First-principles data

[PBEsol] KMnSbI6 (space group P312), (11-20) surface, 15.1 Å film: E_surf = 0.13 J/m^2
[MS-B86bl] Sc5CNCl7 (space group P-1), dopants on mutually distant sites (remark: doubtful: it includes the strain energy of another functional's geometry): energy of the pair relative to the two isolated defects = -0.798 eV
[r2SCAN+D3(BJ)] Ti12In3Sn (space group Pmmm): density of states N(E) averaged over approximately E_F ± 0.4 eV = 1.340 states/eV per atom
[PBEsol] CoCu2Al (space group R3m): calculated E_g = 0.00 eV
[r2SCAN+D3(BJ)-ATM] Hf4S3Se3Te2 (space group Cm), As_Se defect (site 2 of 3), 1 out of 6: density of states N(E) averaged over approximately E_F ± 0.4 eV = 0.147 states/eV per atom
[PBEsol] Ga3AlN4(010) (space group Cm), thickness t = 4.7 Å: electron affinity (EA) = 4.12 eV
[r²SCAN] Co4Ni3Ag (space group P-4m2), neutral V_Co defect (site 1 of 3), supercell size: 32 atoms: avg. 1NN radial relaxation around the defect (+ outward, − inward) = -0.043 Å, displacement d_max of the most displaced host atom = 0.134 Å
[DD-r2SCANH] BiAlO3 (space group P4mm): calculated largest eigenvalue gap in the neighborhood of the Fermi level = 3.565 eV, calculated ε(lowest unoccupied) − ε(highest occupied) = 3.565 eV
[r²SCAN] Rh5Zn4Si(101) (space group P4/mmm), thickness t = 11.6 Å: ⟨d_NN⟩ = 2.487 Å, z_max − z_min of the slab's atomic positions = 10.86 Å, closest atom–atom distance = 2.298 Å
[PBEsol] Ti5Rh3 (space group P4/mmm), Hf_Ti defect (site 1 of 3), 1 out of 20: density of states N(E) averaged over approximately E_F ± 0.4 eV = 0.845 states/eV per atom
[PBEsol] SrGaAlS4 (space group P4/nbm): wavenumber of the lowest-lying optical phonon at the Brillouin zone centre (negative if imaginary) = 58.11 cm-1
[PET-OMat-S (machine-learned potential)] Ti3IrCo2 (space group P-3m1), Ni substituting for Co (site 2 of 3), 1 in 12: energy of substitution = 0.06 eV
[HSE06] Zn2ZrF8(100) (space group C2/m), thickness t = 9.4 Å: electron affinity (EA) = 2.68 eV
[HSE06] Lu2Ni2In, (100)-cut slab, around 7 Å in thickness: calculated E_g = 0.00 eV
[MACE-MPA-0 (machine-learned potential)] Ba2IrO4 (space group P4/mmm), neutral V_O defect, 28-atom cell, chemical potentials of the pure elements (remark: not the ground state): E_f = 3.23 eV
[LDA] Ta8Pd(100) (space group I4/mmm), thickness t = 9.6 Å: WF = 3.50 eV
[optB88-vdW] gamma2-Mn5Al8 (space group R3m), Si substituting for Mn (next to 6 Al and 6 Mn), 1 in 10: density of states N(E) averaged over approximately E_F ± 0.4 eV = 0.741 states/eV per atom, spin polarization near E_F = -10.98 %, net spin magnetic moment per cell = 17.88 μ_B, largest local magnetic moment (spin contribution) = 2.521 μ_B
[HISS] MnFe3Co (space group Cmmm) (remark: doubtful: the run may have ended in a false, metastable or unconverged electronic or spin state): density of states N(E) averaged over approximately E_F ± 0.2 eV = 0.238 states/eV per atom, spin polarization near E_F = -21.63 %
[OFR2] Zr8Ga2BC (space group P422) (remark: doubtful: it includes the strain energy of another functional's geometry): Zr4GaB–Zr4GaC mixing energy (P4/mcc endmembers as reference) = 3.787 meV per atom
[r2SCAN+D3(BJ)+SOC] Hf3S4Se2 (space group P31m) (remark: doubtful: it includes the strain energy of another functional's geometry): formation energy per atom = -1.77 eV per atom
[HSE06+D3] ScSiTe3 (space group P-31m): V/N = 31.0 A^3/atom
[HSE06] CdHgTe2(110) (space group I-42d), thickness t = 13.8 Å: ionisation energy = 5.51 eV
[MS-B86bl] Au5Ag (space group P4/mmm), neutral C_i defect, supercell size: 24 atoms: density of states N(E) averaged over approximately E_F ± 0.4 eV = 0.319 states/eV per atom
[LDA] Sb2SSe2 (space group R-3m): V/N = 25.2 A^3/atom
[r2SCAN+D3(BJ)] Mg4Au2Zn (space group R-3m), neutral Au_Mg defect (11-fold site), 28-atom cell, chemical potentials of the pure elements: E_f = 0.22 eV
[r2SCAN+rVV10] Sc3Zr3FeBi2 (space group P-62m), W_Zr defect, W doping level: 16.7% (remark: doubtful: the cells may differ in a second way, such as a distortion that only some of them made, so their differences needn't come from the stated change): density of states N(E) averaged over approximately E_F ± 0.4 eV = 0.873 states/eV per atom
[r²SCAN] V6WMo (space group P4/mmm): density of states N(E) averaged over approximately E_F ± 0.4 eV = 1.351 states/eV per atom
[HSE06] Sr3YZn4 (space group P4/mmm), neutral V_Zn defect (8-fold site), 32-atom cell, chemical potentials of the pure elements (remark: doubtful: it includes the strain energy of another functional's geometry): E_f = 0.49 eV
[r²SCAN] Y4SbAsSe2 (space group P2/m), Ga_As defect, 1 out of 4: unit-cell edge length a = 7.212 Å, cell length b = 4.179 Å, unit-cell edge length c = 7.269 Å, mean distance between the dopant and its 6 nearest neighbours = 2.870 Å, relative change in volume per atom = 0.608 %
[v2-sregTM] thorium monoselenide, (110)-cut slab, t ≈ 10 Å, outermost Th atoms replaced with Hf: density of states N(E) averaged over approximately E_F ± 0.2 eV = 0.756 states/eV per atom
[TASK] Rb2ReI6(111) (space group Fm-3m), thickness t = 19.4 Å (remark: not the ground state): largest local magnetic moment (spin contribution) = 2.853 μ_B
[PET-OMat-S (machine-learned potential)] Mn2ZnAl (space group P4/mmm): elastic stiffness c44 = 107.1 GPa, Poisson's ratio (Hill) = 0.230, aggregate compressional wave velocity V_P = 5.662 km/s, polycrystalline transverse sound velocity = 3.353 km/s, Debye temperature derived from elastic moduli = 466.4 K